Calculated properties

Calculations on an unsupported (110) nanosheet comprising 8 cationic layers of t-HfO$_2$ (P42/nmc) (bare slab, Miller indices for a 3.6 × 3.6 × 5.2 Å cell) with r2SCAN+rVV10 (remark: the same calculation in HSE06 missed its lab check; it may have no barrier to the lower form; only metastable; the k-mesh can miss a band edge) yield an ionisation energy (from the bulk band edge, face with the higher vacuum level) of 8.20 eV and an ionisation energy (from the bulk band edge, face with the lower vacuum level) of 8.13 eV.
With rev-vdW-DF2//r2SCAN+rVV10, we obtain for the reaction S-H* + Si2Cl6 → S-Si(SiCl3)Cl2* + HCl (first ligand exchange; SiCl3 = trichlorosilyl) on Ge(100)-(2×1), SH + H on every dimer, non-alternating (all SH on the same side of the dimer row) (cell cross-section 1.28 nm² parallel to the surface) (remark: not checked against measurements) an adsorption energy before reaction (negative if bound) of -0.38 eV, a reaction energy (from the separated reactants to the separated products) of 0.24 eV, a reaction energy (from the separated reactants to the separated products, at the best site found) of 0.00 eV, a reaction energy (from the separated reactants to the adsorbed products, before desorption) of 0.15 eV and a desorption energy of the gaseous product of 0.08 eV.
Calculations on the ligand transfer F* + SiCl4 → Cl* + SiFCl3, which hands Cl to a top Mg atom (originally bonded to 5 F) on (110)-oriented MgF$_2$ surface (simulation cell with a 1.58 nm² cross-section parallel to the surface) with RPBE//r2SCAN+rVV10 (remark: r2SCAN+rVV10 missed its lab check on barriers) yield an activation barrier (from the adsorbed state) of 0.82 eV, a transition-state energy (relative to the separated reactants) of 1.05 eV and a reverse barrier (from the adsorbed products) of 0.17 eV.
Calculations on the aqueous equilibrium [Zn(CH2N5)(H2O)5]⁺ ⇌ [Zn(CH2N5)(OH)(H2O)3] + H2O + H⁺ (ligand, in any protonation state: 5-aminotetrazolate) with r2SCAN-D4/SMD//B3LYP-D4 with no outer waters and a literature proton hydration energy (remark: the same calculation in ωB97M-V/SMD missed its lab check; the method's mean absolute error on like measurements is 4.0 log units) yield a pKa at 25 °C of 8.7.
Calculations on the recoil ejection of Si(CH3)3 from the surface of α-cristobalite SiO$_2$(101) with 2.4 trimethylsilyl ether groups/nm² and 2.4 OH/nm² (single trajectory, recoil energy 9.128 eV, whole Si(CH$_3$)$_3$ group kicked along the outward surface normal, 1 Si–O bond to the surface, group's Si atom 2.25 Å below the topmost atom, 1.63 nm² cell, 0 K) with r2SCAN molecular dynamics yield a gain in potential energy (at 11.8 fs) of 1.51 eV, a gain in potential energy (at 23.8 fs) of 3.11 eV, a gain in potential energy (at 37.3 fs) of 4.58 eV, a gain in potential energy (at 55.3 fs) of 5.53 eV, a gain in potential energy (at 74.8 fs) of 6.10 eV and a gain in potential energy (at 98.8 fs) of 6.30 eV.
Calculations on the elementary step CH$_3$CH$_2$OH* → CH$_3$CHOH* + H* on I-covered Mo(110) with 5.3 preadsorbed I atoms per nm² (1.12 nm² of surface per periodic cell) with r2SCAN+rVV10//rev-vdW-DF2 (remark: not checked against measurements; the layer rearranges into a higher form than its reference, and a lower one may exist) yield a reaction energy (each species adsorbed separately) of 0.38 eV.
Calculations on the complex formed by a scandium dopant on a silicon site and interstitial oxygen (Sc$_\text{Si}$–O$_\text{i}$) in 4H-CSi (P6$_3$mc, No. 186) (4H polytype, charge state -1, point group Cs) with HSE06 at r2SCAN's lattice yield a bond length O-C (at the defect) of 1.400 Å.
Calculations on a Zn atom (bonded to 4 O; 3.70 Å from the defect) at an O vacancy (charge 0; the missing O was bonded to 1 Ga and 2 Zn; nearest metals Ga at 1.5 Å, Zn at 1.5 Å, Zn at 1.8 Å, Ga at 3.1 Å and Zn at 3.2 Å) in amorphous Ga-Zn oxide (Ga:Zn = 1:5) with HSE06 on r2SCAN geometries (remark: such values missed their lab check; a learned potential made the glass) yield a quadrupole coupling C_Q of ⁶⁷Zn of 31.7 MHz.
Calculations on the ZrCl$_4$···(CH$_3$)$_3$CNH$_2$ reactant complex on the gas-phase protonolysis pathway to Zr((CH$_3$)$_3$CNH)Cl$_3$ + HCl (2S+1 = 1) with ωB97X-D3(BJ) yield an entropy at 298 K and 1 bar relative to the separated reactants of -161.4 J/(mol K) and a total Hirshfeld charge on the first reactant's atoms of -0.23 e.
Calculations on an O atom (bonded to 2 Ga and 1 Zn; 3.85 Å from the defect) at interstitial H (charge -1; as a hydroxyl; nearest metals Ga at 2.5 Å, Zn at 2.7 Å, In at 2.7 Å, Ga at 3.0 Å and In at 3.0 Å) in amorphous phase of In-Ga-Zn-O with 1:4:1 cation stoichiometry with r2SCAN (remark: such values missed their lab check; a learned potential made the glass; it may ionize in a larger cell; metals trap two of the electrons, and in HSE06 such forms are almost never as stable as charge +1; includes a lasting rearrangement of the glass) yield a quadrupole coupling C_Q of ¹⁷O of 5.10 MHz and a field-gradient asymmetry η of 0.49.
With RPBE//r2SCAN+rVV10, we obtain for the reaction Y* + F* + HI(g) → YI* + HF(g) at a top Y atom (originally bonded to 3 O and 3 F) on fluorinated bixbyite Y2O3(111), with 3.1 F per nm² (1.94 nm² cell) (remark: not checked against measurements; a state may be metastable) a reaction energy of the ligand's uptake of 0.37 eV.
With optB88-vdW//rev-vdW-DF2, we obtain for HCHO* dissociation into HCO* + H* on the Rh(111) surface at an acac coverage of 1.9 nm⁻² (1.57 nm² cell, acac: acetylacetonate) (remark: the same calculation in rev-vdW-DF2 missed its lab check on clean surfaces' barriers) an activation barrier from the adsorbed reactant of 0.22 eV and a reverse activation barrier from the separately adsorbed products of 0.51 eV.
Calculations on the bound P–vacancy pair, with the vacancy on the Ti site, in NTi$_2$ (P4$_2$/mnm, No. 136) with PBEsol on rescaled r2SCAN geometries (remark: not checked against measurements; the lowest interstitial has a host atom off its site, which may take a high barrier to reach; in the undisturbed crystal it would dissolve less, bind to vacancies more strongly and perhaps move faster) yield a log10 of the vacancies per host atom needed to trap half of the P (100 °C) of -19.9, a log10 of the vacancies per host atom needed to trap half of the P (400 °C) of -11.3 and a log10 of the vacancies per host atom needed to trap half of the P (800 °C) of -7.3.
With LAK on r2SCAN geometries, we obtain for an In atom (bonded to 5 O at 2.05 to 2.22 Å) in amorphous In-Zn mixed oxide with a molar In-to-Zn ratio of 2:1 (pristine, quenched model 8) (remark: such values missed their lab check, which had only other elements; a learned potential made the glass) a quadrupole coupling C_Q of ¹¹⁵In of 254 MHz.
With G0W0@ωB97X-D3(BJ)//ωB97X-D3(BJ), we obtain for gaseous SiF2(NH2) (name: amidodifluorosilicon) (remark: not checked against measurements) a binding energy of occupied level 13 (counted from the highest, with levels of like energy grouped) of 27.8 eV and a binding energy of occupied level 14 (counted from the highest, with levels of like energy grouped) of 37.3 eV.
With r2SCAN, we obtain for Mg substituting for Si at the coincidence interface of Si-terminated CoSi2(111) with N-terminated WC-type TaN(0001) (one solute atom per 0.86 nm², matched at 7:12 surface cells, rotated by 10.9°, TaN strained by -2.2% and -2.2%) (remark: not checked against measurements; an idealized interface, with no sites tried inside the TaN; a lower structure may exist; the clean interface may be only metastable; the conductor would break within itself first; the fracture surfaces are metastable) a free-surface segregation energy from a substitutional site in bulk CoSi2 (negative if bound) (solute on the CoSi2 fracture surface) of -1.01 eV.